Calculated properties

- hydrogen interstitial close to the amorphous HfO$_2$/amorphous SiO$_2$ interface, 0.5 Å into the amorphous SiO2 from interface 2, bonded to 1 O at charge +1, bonded to 1 Si at charge -1: HISS (remark: one site in one model; shallow levels aren't counted) stable charge with the Fermi level at the VBM of amorphous HfO2 1 e, stable charge with the Fermi level at the CBM of amorphous HfO2 -1 e